Computed values

compound; symmetry; system; functional; result
ditantalum silicide; I4/mcm; -3% biaxial strain in the (001) plane; DFT-PBEsol; frequency of the lowest Γ-point optical mode (negative values denote imaginary frequencies) 83.25 cm^-1
Be2Cd3STe4; R3m; -; PET-OMAD-S (machine-learned potential); frequency of the lowest Γ-point optical mode (negative values denote imaginary frequencies) 19.54 cm^-1
Mg3HgSe2Te2; P3m1; on the lattice of Cd3HgSe2Te2; DFT-r2SCAN; frequency of the lowest Γ-point optical mode (negative values denote imaginary frequencies) 25.62 cm^-1
Ru2Ni; P-3m1; -; PET-OMat-S (machine-learned potential); frequency of the lowest Γ-point optical mode (negative values denote imaginary frequencies) 107.8 cm^-1
LiGePSe; R3m; -; DFT-HSE06; frequency of the lowest Γ-point optical mode (negative values denote imaginary frequencies) 63.62 cm^-1
NaLi4NBr2; R-3m; -; DFT-PBEsol; "frequency of the lowest Γ-point optical mode (negative values denote imaginary frequencies) 68.95 cm^-1; mean electronic dielectric constant ε∞ 3.968; n_avg (long-wavelength limit, mean over directions) 1.992; ne − no 0.010"
Ba2Ni2In; R-3m; -; PET-OMat-S (machine-learned potential); frequency of the lowest Γ-point optical mode (negative values denote imaginary frequencies) 37.34 cm^-1
Ni2AuAg; Fm-3m; -; DFT-r2SCAN; frequency of the lowest Γ-point optical mode (negative values denote imaginary frequencies) 133.4 cm^-1
Na2SrGeBr6; R3; -; PET-OMAD-S (machine-learned potential); frequency of the lowest Γ-point optical mode (negative values denote imaginary frequencies) 44.57 cm^-1
CaAlSi; P4/nmm; -; N12; frequency of the lowest Γ-point optical mode (negative values denote imaginary frequencies) 153.3 cm^-1
calcium pyrotantalate; P-1; -; DFT-PBEsol; "frequency of the lowest Γ-point optical mode (negative values denote imaginary frequencies) 62.34 cm^-1; mean electronic dielectric constant ε∞ 3.572; n_avg (long-wavelength limit, mean over directions) 1.890"
SnGe9; I-4m2; -; DFT-r2SCAN; frequency of the lowest Γ-point optical mode (negative values denote imaginary frequencies) 54.15 cm^-1
CdZn3Se3Te; Cm; -1.5% uniaxial strain along [001]; Stillinger-Weber (force field); frequency of the lowest Γ-point optical mode (negative values denote imaginary frequencies) 70.22 cm^-1
Ga3B2Bi5; I-4m2; -; PET-OMAD-S (machine-learned potential); frequency of the lowest Γ-point optical mode (negative values denote imaginary frequencies) 27.44 cm^-1
YbPdAu4; F-43m; -; DFT-PBEsol; frequency of the lowest Γ-point optical mode (negative values denote imaginary frequencies) 26.92 cm^-1
CaAl2SiSn; P3m1; -; DFT-PBEsol; "frequency of the lowest Γ-point optical mode (negative values denote imaginary frequencies) 79.46 cm^-1; phonon resistivity ρph perpendicular to c at T = 300 K 37.75 μΩ cm; phonon-limited resistivity along the c axis at 300 K 128.0 μΩ cm; λep 0.337; electron mean free path at 300 K 7.696 nm"
Ga2NAs; P3m1; +1.5% biaxial strain in the (11-20) plane, other dimensions held; DFT-PBEsol; frequency of the lowest Γ-point optical mode (negative values denote imaginary frequencies) 49.25 cm^-1
Cs2HgSe; Fm-3m; -; DFT-PBEsol; "frequency of the lowest Γ-point optical mode (negative values denote imaginary frequencies) 38.10 cm^-1; mean electronic dielectric constant ε∞ 6.724; n_avg (long-wavelength limit, mean over directions) 2.593; ne − no 0.000"
Ca6ZrSe8; Fm-3m; -; PET-OMAD-S (machine-learned potential); "frequency of the lowest Γ-point optical mode (negative values denote imaginary frequencies) 70.04 cm^-1; average κL at 300 K 3.865 W m-1 K-1; average lattice thermal conductivity of the isotopically pure crystal at 300 K 3.974 W m-1 K-1"
Zr2CO; P4mm; -; DFT-PBEsol; frequency of the lowest Γ-point optical mode (negative values denote imaginary frequencies) 68.63 cm^-1
HfZr2Cu; P4/mmm; -0.8% biaxial strain in the (001) plane; DFT (LDA); frequency of the lowest Γ-point optical mode (negative values denote imaginary frequencies) 92.09 cm^-1
L12 TiRh3; -; +3% uniaxial strain along [111]; DFT-PBEsol; frequency of the lowest Γ-point optical mode (negative values denote imaginary frequencies) 152.4 cm^-1
Ba3Ti2O6; I4/mmm; -; MACE-MPA-0 (machine-learned potential); frequency of the lowest Γ-point optical mode (negative values denote imaginary frequencies) 60.56 cm^-1
Ti2NbSi2; P4/mbm; +3% uniaxial strain along [110], other dimensions held; DFT-HSE06; frequency of the lowest Γ-point optical mode (negative values denote imaginary frequencies) 123.0 cm^-1
MgHfN2; I41/amd; -; DFT-PBEsol; frequency of the lowest Γ-point optical mode (negative values denote imaginary frequencies) 134.1 cm^-1
Ti3Se2Te4; P-3m1; -; r2SCAN+D3(BJ); frequency of the lowest Γ-point optical mode (negative values denote imaginary frequencies) 22.67 cm^-1
VCu2; Immm; -; PET-OMat-S (machine-learned potential); frequency of the lowest Γ-point optical mode (negative values denote imaginary frequencies) 140.9 cm^-1
MgCd5S3Se3; P3m1; -; DFT-r2SCAN; frequency of the lowest Γ-point optical mode (negative values denote imaginary frequencies) 23.83 cm^-1
WRu2Ag; Cmcm; -; DFT-PBEsol; "frequency of the lowest Γ-point optical mode (negative values denote imaginary frequencies) 69.00 cm^-1; λep 0.623; electron mean free path at 300 K 2.299 nm"
Ir2Ag3; R-3m; -; DFT-HSE06; frequency of the lowest Γ-point optical mode (negative values denote imaginary frequencies) 35.51 cm^-1
Pb2SeTe; P4/nmm; +0.8% biaxial strain in the (001) plane; DFT-HSE06; frequency of the lowest Γ-point optical mode (negative values denote imaginary frequencies) -50.54 cm^-1
In2Al2AsSb3; P3m1; -; PET-MAD-S 1.6+D3(BJ) (machine-learned potential); frequency of the lowest Γ-point optical mode (negative values denote imaginary frequencies) 30.65 cm^-1